Compound  Space group  Case  Theory  Remark  Result
uncoated TiC(100) substrate  -  ordered monolayer of the amine C12H27N (R-NH2 → RNH2*, R = dodecyl)  rev-vdW-DF2  this kind of calculation missed its lab check  SAM packing density with the lowest energy per adsorbate (3.57 vs 4.29 vs 5.36) 3.57 molecules/nm²
Si3N4 on the polar faces of GaN  -  interstitial H (charge +1; 5.2 Å into the GaN from the interface at the N face (000-1) of GaN; nearest its centre are H at 0.0 Å, N at 1.0 Å and Ga at 1.9 Å) in a stack  PBEsol on HSE06 geometries  atoms' shifts narrowly missed their lab check; one small model of the interface  defect-induced initial-state N 1s core-level shift for one atom 1.0 Å from the defect center 0.79 eV; defect-induced initial-state Ga 2p core-level shift for one atom 1.9 Å from the defect center 1.34 eV; defect-induced initial-state Ga 2p core-level shift for one atom 2.2 Å from the defect center 0.41 eV; defect-induced initial-state N 1s core-level shift for one atom 2.4 Å from the defect center 0.76 eV; mean initial-state Ga 2p core-level shift (CLS) in binding energy due to the defect for 2 atoms at 2.5 Å from its centre 0.41 eV; initial-state ΔBE(N 1s) due to the defect (single atom, lower ΔBE of 2 site types 2.9 Å from defect center) 0.37 eV
hexagonal Pd2Si (palladium silicide)  No. 189  yttrium-for-silicon substitution, the lowest of the inequivalent sites, rich limits set by the pure elements or spontaneous vacancies, ignoring other compounds  r2SCAN  not checked against measurements  defect formation energy of dissolved Y, Pd-rich chemical potentials, bulk Y reference -2.02 eV; defect formation energy of dissolved Y, Si-rich chemical potentials, bulk Y reference 0.06 eV
hexagonal TiB2 (titanium diboride)  No. 191  one F atom captured by the B monovacancy, F next to 3 Ti and 4 B  PBEsol on rescaled r2SCAN geometries  not checked against measurements  binding energy of interstitial fluorine to the vacancy excluding ZPE (positive for attraction) 3.46 eV; F–vacancy binding energy (relative to interstitial F, positive for attraction, with r2SCAN ZPE correction) 3.47 eV
gaseous Mn(OAc)2  -  name: bis(acetato)manganese  G0W0@ωB97X-D3(BJ)//ωB97X-D3(BJ)  not checked against measurements  binding energy of occupied level 1, counted from the highest, with levels of like energy grouped 10.0 eV; binding energy of occupied level 2, counted from the highest, with levels of like energy grouped 11.0 eV; binding energy of occupied level 3, counted from the highest, with levels of like energy grouped 11.3 eV; binding energy of occupied level 4, counted from the highest, with levels of like energy grouped 11.3 eV; binding energy of occupied level 5, counted from the highest, with levels of like energy grouped 11.6 eV; binding energy of occupied level 6, counted from the highest, with levels of like energy grouped 11.6 eV
Si/Sn co-doped tetragonal ZrO2 (P42/nmc) with 3.12% Si and 3.12% Sn on the cation sites  -  stress-free, one quasi-random Zr30SiSnO64 cell  r2SCAN+rVV10  -  effective coordination number of silicon 4.0; mean bond distance of Si to its bonded neighbours 1.675 Å; effective coordination number of zirconium 6.5; mean bond distance of Zr to its bonded neighbours 2.145 Å; effective coordination number of tin 5.7; mean bond distance of Sn to its bonded neighbours 2.068 Å
clean anatase TiO2(101) surface  -  surface Ti atom (bonded to 5 O, and to Cl of the adsorbate; 0.8 Å below the adsorbate-free surface's top heavy atom; one of 3 alike) beside intact adsorbed ZrCl4, coverage 0.86 per nm²  HSE06 ΔSCF on r2SCAN+rVV10 geometries  its lab check passed, but had no case like this; less sure, as electrons probably drifted into a level that the hole pulls down; less sure for a transition metal in a compound  E_B(Ti 2p3/2) − E_B(substrate Ti 2p3/2) -0.02 eV
otherwise clean AlSb(110) surface  -  reaction H2(g) + Cl* → H* + HCl(g) (exchange with a surface group; the molecule's H atom bonds to the surface group's Cl atom, and the rest of the molecule stays on the surface) at a surface Al atom, a neighbouring Sb bears H, 1.61 nm² cell  HSE06-D3(BJ)//r2SCAN+rVV10  not checked against measurements; that state lies past the path's highest saddle  E_ads before reaction (negative = bound) -0.16 eV
a-InGaZnO (In:Ga:Zn = 3:2:1)  -  13 O atoms (those within 4 Å of the defect) at interstitial H (charge -1; as H on metal; nearest metals In at 1.8 Å, Ga at 2.5 Å, Zn at 2.7 Å, In at 3.0 Å and Ga at 3.1 Å)  r2SCAN  not checked against measurements; a learned potential made the glass; usually not the lowest form at this charge; without the cell's charged background, about 0.2 eV higher per unit of positive charge  mean initial-state O 1s core-level shift (CLS) in binding energy vs. the same atoms without the defect -0.20 eV
3C-SiC  F-43m  Zn on Si's site, 3C polytype, charge +1, spin 3/2, about Td symmetry, nucleus: C with 4 Si at 1.89 Å, 2.95 Å from the atom with the most spin, mean of 12 alike  r2SCAN on HSE06 geometries  -  net unpaired spin inside the atomic Voronoi polyhedron 0.053 electrons
germanium vacancy near the interface of HfO2/SiO2 on Si0.75Ge0.25(001) coherently strained to Si  -  4.5 Å into the Si0.75Ge0.25 from interface 4, the lower (001) face of Si0.75Ge0.25 against SiO2, at a site bonded to 1 Ge + 3 Si, Fermi level at the VBM of Si0.75Ge0.25, against Ge  r2SCAN  one site in one model; a nearby site is lower; a lower state of another sort isn't counted; not checked against measurements  defect formation energy E_f for q = 0 3.55 eV
α-cristobalite SiO2(101) surface with 4.9 single silanol groups per nm²  -  band of the umbrella of CH3 bonded to C (mixed with the bend of CH bonded to two C and Ru; C-C stretch of CH bonded to two C and Ru; 2 modes per cell) at the reacting site before the step O-Ru(EtCp)* + N2H4 → O-Ru(NHNH2)* + EtCpH (earlier: Ru(EtCp)(dmpd) binds at O-H and loses dmpd as Hdmpd; dmpd = 2,4-dimethylpentadienyl), 1.6 nm² cell  PBEsol  not checked against measurements; another conformer than in r2SCAN+rVV10  integrated IR absorption intensity per cell, polarised along the surface normal 1.1 km/mol
the reaction AlH(Me-amd)* → Al(Me-amd)* + H* on Al-terminated Ni2Al3(10-11)  -  Me-amd: N,N'-dimethylacetamidinate  r2SCAN+rVV10//rev-vdW-DF2  this method puts whole depositions too far uphill  ΔE of reaction with adsorbates at infinite separation 0.14 eV
an extra F atom in amorphous Ta4N  -  in one cell, at the highest saddle of the easiest endless path, with nearby atoms Ta 1.99, Ta 2.02, Ta 2.07 Å away  r2SCAN  a learned potential made the glass  F net atomic charge (Bader partitioning) -0.84 e; approx. partial volume V_F 12.0 Å^3; displacement of the most displaced host atom (Ta) 0.38 Å
the reaction H2* → 2 H* on Rh(100)  -  -  harmonic transition-state theory on RPBE//rev-vdW-DF2  it probably has a faster way to split; no saddle was found on the path  log₁₀ of the forward rate constant k_f (s⁻¹) at 200 °C 13.0; log₁₀ of the forward rate constant k_f (s⁻¹) at 300 °C 13.1; log₁₀ of the forward rate constant k_f (s⁻¹) at 400 °C 13.1; lg(k_rev/s⁻¹) at 300 °C, site-normalised, unit coverages 9.0; log10 γ at 300 °C, γ = reaction probability per gas-surface collision 0.0
bare Mo(110)  -  surface Mo atom (bonded to 10 Mo, and to C and Ru of the adsorbate; 0.1 Å above the adsorbate-free surface's top heavy atom) beside intact adsorbed (benzene)(1,3-cyclohexadiene)ruthenium, coverage 0.89 per nm²  r2SCAN ΔSCF on r2SCAN+rVV10 geometries  its lab check passed, but had no case like this; partly dissociated, with a bond stretched by over 18%  Mo 3d5/2 binding energy (referenced to the Fermi level, calibrated to one measured line) 227.89 eV; E_B(Mo 3d5/2) − E_B(substrate Mo 3d5/2) -0.01 eV; Mo 3d5/2 XPS shift due to initial-state effects, measured from the substrate's own peak 0.04 eV; final-state contribution to the Mo 3d5/2 core-level shift relative to the substrate peak -0.05 eV
zinc-blende ZnS  No. 216  aluminum-for-zinc substitution complexed with a zinc-site vacancy, charge -1, Cs symmetry  RPBE at r2SCAN's lattice  the defect has a further local mode, which wasn't calculated  average Al–S bond length (4 bonds of the defect Al, 64-site supercell, single k-point) 2.274 Å
the second intermediate in the aqueous cleavage of the In-As bond of In(OH)2(H2O)-AsH2 (a cluster model of InAs) by HCl  -  3 further explicit waters, etchant at 1 mol/L, its parts already together, a path on which the metal first binds the new group; at this point: with the bond whole and a new group other than water on the metal  ωB97M-V/SMD//B3LYP-D4  -  WBI(In–Cl, new bond) 0.60
a-SrTiO3  -  reaction Ti-O + H2 → Ti-H + H-O of one molecule with one Ti-O bond, at one 1.98 Å bond picked for a low transition state, with the attacked Ti bonded to 5 O, and the leaving O to 3 Ti and 1 Sr at angles of 96°, 107° and 156° to the bond  r2SCAN+rVV10  barely checked against measurements; a learned potential made the glass; other bonds change too; probably about 0.2 eV too low, to judge by coupled cluster on molecules; the search is unsure in glasses with a metal; reducing the cations instead may be far more favourable; the attacked bond doesn't fully break  E_TS (vs. free gas + empty glass) 0.73 eV
Mn substituting for Si at the Σ5 (310)[001] symmetric tilt grain boundary in fluorite CoSi2  -  1.12 solute atoms per nm²  r2SCAN + Landauer transport  this method missed its lab check on pure metals' clean boundaries; a lower structure may exist; what a magnetic solute adds depends strongly on the functional; may not be converged  spin-up channel area-specific resistance 5.18 fΩ m²; spin-down specific resistance 5.11 fΩ m²
c-indium(III) oxide  -  tin-for-indium substitution complexed with interstitial oxygen, charge 0, spin 1/2, on the In site with 6 O at a mean 2.19 Å, about C1 symmetry, nucleus: In with 6 O at 2.11 to 2.22 Å, 2.11 Å from the atom with the most spin  HSE06  this charge is never the stable one; the isotropic part lacks core polarization  principal ¹¹⁵In hyperfine coupling constant of smallest magnitude -73.6 MHz; indium-115 hyperfine tensor eigenvalue with the second-largest absolute value -74.2 MHz; largest-magnitude principal value of the ¹¹⁵In hyperfine tensor -80.5 MHz
bare p(2×2) buckled-dimer (100) surface of silicon modified by adding 13.5 bromine atoms per square nanometer  -  recoil ejection of Br from the surface, kick along the outward normal to the Br atom, which has 1 Br-Si bond to the surface and is outermost, 1.18 nm² cell at 0 K, one trajectory after a recoil of 5.369 eV  r2SCAN molecular dynamics  -  kinetic energy of the bromine atom's motion normal to the surface at 15.6 fs into the trajectory 4.46 eV; kinetic energy of the bromine atom's motion normal to the surface at 33.2 fs into the trajectory 3.16 eV; kinetic energy of the bromine atom's motion normal to the surface at 50.58 fs into the trajectory 2.19 eV; kinetic energy of the bromine atom's motion normal to the surface at 78.3 fs into the trajectory 1.19 eV; kinetic energy of the bromine atom's motion normal to the surface at 110.1 fs into the trajectory 0.62 eV; kinetic energy of the bromine atom's motion normal to the surface at 157.79 fs into the trajectory 0.36 eV
cubic NiAl (nickel monoaluminide)  No. 221  in shear on (001) along [100], other stresses relaxed  PBEsol  -  true shear stress τ at γ = 1.4% 1.74 GPa; true shear stress τ at γ = 3.5% 4.35 GPa; true shear stress τ at γ = 7% 8.63 GPa; true shear stress τ at γ = 10.5% 12.5 GPa; true shear stress τ at γ = 14% 15.8 GPa; true shear stress τ at γ = 17.5% 18.4 GPa
SiH2Br2_ad → SiHBr2_ad + H_ad on TiSi2(021) (C49 phase, Si termination, axes b > c > a)  -  -  optB88-vdW//rev-vdW-DF2  the same calculation in rev-vdW-DF2 missed its lab check; the path may rise further; only an estimate, as no saddle converged  activation energy from the adsorbed reactant 0.44 eV; transition-state energy relative to the gas-phase reactant -0.05 eV